{"formula": "Al(CH3)3(ads) on RuAl(100) (Al-term., 2.8 CH3/nm² preadsorbed)", "case": "1.07 nm² cell", "xc": "optB88-vdW//rev-vdW-DF2", "remark": "the same calculation in rev-vdW-DF2 missed its lab check on clean surfaces", "adsorption energy, with more negative values meaning stronger binding [eV]": -1.60, "ΔE_ads relative to the clean surface (positive = weaker adsorption) [eV]": -0.13}
{"formula": "amorphous In-Ga-Zn-O (In:Ga:Zn = 4:1:1)", "case": "In atom (bonded to 5 O; to 6 O without the defect; 2.60 Å from the defect) at an O vacancy holding one H (charge +1; as H on metal; the missing O was bonded to 4 In; nearest metals In at 2.0 Å, In at 2.3 Å, In at 2.6 Å, In at 2.6 Å and In at 3.5 Å)", "xc": "DFT (r2SCAN)", "remark": "such values missed their lab check, which had only other elements; a learned potential made the glass", "¹¹⁵In quadrupolar coupling constant C_Q [MHz]": 289, "η_Q": 0.48}
{"formula": "Mo(NH3)(CO)5* → Mo(NH3)(CO)4* + CO* on the Mo/N-terminated β-Mo2N(001) surface", "xc": "rev-vdW-DF2", "remark": "an earlier saddle may be higher; the saddle is mainly another motion than the bond's breaking", "d_TS(Mo-O), breaking bond [Å]": 2.74, "absolute value of the transition-state imaginary frequency, frozen slab [1/cm]": 79, "q_ads(TS), net Bader charge [e]": -2.50, "ΔZPE‡ (forward) [eV]": -0.02}
{"formula": "GaN(10-10) surface with one NH2 bonded to each topmost Ga atom and one H to each topmost N atom", "case": "reaction N-GaMe2* + NH2 → N-GaMe(CH2)* + NH3 (hydrogen abstraction by a radical; following N-H* + GaMe3 → N-GaMe2* + CH4; the grafted Ga is bonded to one N and one NH2 of the surface), 0.99 nm² cell", "xc": "transition-state theory on rev-vdW-DF2//r2SCAN+rVV10", "remark": "not checked against measurements", "lg(r/s⁻¹) per vacant site for reaction from the gas phase at 200 °C and 1 Torr": 4.7, "lg(r/s⁻¹) per vacant site for reaction from the gas phase at 300 °C and 1 Torr": 4.4, "lg(r/s⁻¹) per vacant site for reaction from the gas phase at 400 °C and 1 Torr": 4.2}
{"formula": "the reaction cyclo[C(C(CH2)2)CCHC(CH3)CHCH]* → cyclo[C(C(CH)(CH2))CCHC(CH3)CHCH]* + H* on Ru(10-15)", "xc": "harmonic transition-state theory on rev-vdW-DF2", "remark": "this method missed its lab check on barriers", "log10(k_f/s⁻¹) at 200 °C": 9.4, "log10(k_f/s⁻¹) at 300 °C": 10.1, "log10(k_f/s⁻¹) at 400 °C": 10.6, "log10 of the reverse reaction rate per site in s⁻¹ at unit coverages and 300 °C": 5.8}
{"formula": "one K atom on free-standing pristine monolayer 1T-HfS2", "case": "where it lands", "xc": "r2SCAN+rVV10", "K Bader charge [e]": 0.90, "r_min(K–S) [Å]": 3.08}
{"formula": "SiH3(NiPr2) adsorbed on TiN(111), with a full layer of O in the places of the next N", "case": "coverage 1.08 per nm², intact", "xc": "r2SCAN+rVV10", "remark": "an idealized termination; at best metastable, as a reacted form is lower in r2SCAN+rVV10; a bond of the surface opens", "q_ads (Bader, net) [e]": 0.18, "ΔΦ [eV]": -2.60}
{"formula": "orthorhombic (Pca2_1) Hf0.5Zr0.5O2(001) ferroelectric capacitor with Mo(110) electrodes at zero bias", "case": "8 cation planes thick, ordered alloy, bcc Mo strained to fit the film, abrupt single-domain model, polarization counted from cubic fluorite, with 1 O removed for each outermost cation at its top interface, at the top electrode", "xc": "r2SCAN+rVV10", "remark": "this method missed its lab check; includes any change in the interface's bonding", "electron barrier change ΔΦ_n upon polarization switching (away from the electrode minus toward it) [eV]": 0.96, "Φ_n(P away from electrode) − Φ_n(P toward electrode), scaled to a thick film [eV]": 1.07, "effective screening length [Å]": 0.087}
{"formula": "amorphous hydrogenated silicon with 10 at.% hydrogen content (simulated as H12Si108)", "case": "reaction Si-Si + HF → Si-F + H-Si of one molecule with one Si-Si bond, at one 2.49 Å bond picked for a low transition state, with the attacked Si bonded to 4 Si, and the leaving Si to 4 Si at angles of 82°, 111° and 132° to the bond", "xc": "r2SCAN+rVV10", "remark": "this method missed its lab check on reaction energies; a learned potential made the glass; some cells of the glass have a lower form", "reaction free energy (25 °C, 1 bar of each gas) [eV]": -1.23, "reaction free energy (400 °C, 1 bar of each gas) [eV]": -0.67, "reaction free energy (900 °C, 1 bar of each gas) [eV]": 0.05}
{"formula": "dissociative ionization of gas-phase AlHF2 by electron impact to give AlF2⁺ + H + 2e⁻", "xc": "PBE0-D3(BJ)//ωB97X-D3(BJ)", "remark": "not checked against measurements", "thermochemical threshold E_th(0 K) [eV]": 12.23}
{"formula": "an isolated pair of neutral Be and Cu atoms", "case": "lowest electronic state found, the interaction energy over the bare nuclei's repulsion", "xc": "scalar-relativistic r2SCAN", "remark": "not checked against measurements", "screening function at an interatomic distance of 0.8 Å": 0.0228, "screening function at an interatomic distance of 0.9 Å": 0.0155, "screening function at an interatomic distance of 1 Å": 0.0106, "screening function at an interatomic distance of 1.1 Å": 0.00719, "screening function at an interatomic distance of 1.2 Å": 0.00470, "screening function at an interatomic distance of 1.3 Å": 0.00280}
{"formula": "amorphous In-Ga-Zn-O (In:Ga:Zn = 1:4:1)", "case": "O atom (bonded to 3 In; 2.82 Å from the defect) at an O vacancy holding two H (charge +2; as one H on metal and a hydroxyl; the missing O was bonded to 3 Ga; nearest metals Ga at 1.8 Å, Ga at 2.4 Å, Ga at 2.8 Å, Ga at 2.9 Å and Ga at 3.1 Å)", "xc": "DFT (r2SCAN)", "remark": "not checked against measurements; a learned potential made the glass; without the cell's charged background, about 0.2 eV higher per unit of positive charge; with the core hole its sign may differ", "initial-state chemical shift of the O 1s binding energy from its mean in the defect-free film [eV]": -0.38, "initial-state contribution to the O 1s binding energy shift, referenced to the same atom with no defect present [eV]": -0.06}
{"formula": "gaseous PH2(vinyl)", "xc": "PBE0-D3(BJ)", "P-H internuclear separation (center-ligand) [Å]": 1.422, "P-C internuclear separation (center-ligand) [Å]": 1.823, "intrinsic atomic orbital charge on the central P [e]": 0.18, "Bader partial charge on the P centre [e]": 1.55}
{"formula": "loss of one H atom from adsorbed CH3CCHCCH3 to the Al/Ir-terminated IrAl(110) surface, leaving CH3CCHCCH2* and H*", "xc": "harmonic transition-state theory on rev-vdW-DF2", "remark": "this method missed its lab check on barriers", "log10(k_f/s⁻¹) at 200 °C": 2.0, "log10(k_f/s⁻¹) at 300 °C": 3.8, "log10(k_f/s⁻¹) at 400 °C": 5.1, "log10 of the reverse reaction rate per site in s⁻¹ at unit coverages and 300 °C": 5.7}
{"formula": "c-boron nitride", "case": "C_N defect, charge 0, spin 1/2, about C3v symmetry, nucleus: B with 4 N at 1.56 to 1.57 Å, 2.91 Å from the atom with the most spin, mean of 3 alike", "xc": "hybrid DFT (HSE06)", "remark": "in a test radical the isotropic part was over 25% off the all-electron value", "a_iso(¹¹B) [MHz]": -3.12, "¹¹B anisotropic hyperfine constant b (A∥ = a + 2b) [MHz]": 0.54}
{"formula": "Ag at the Σ11 (113)[1-10] symmetric tilt grain boundary of fcc Ir", "case": "one solute atom per 0.86 nm²", "xc": "DFT (r2SCAN)", "remark": "not checked against measurements", "solute segregation energy at the as-cleaved fracture surface, no redistribution to more stable sites, relative to a substitutional site in bulk Ir (negative means attraction to the surface) [eV]": -1.79}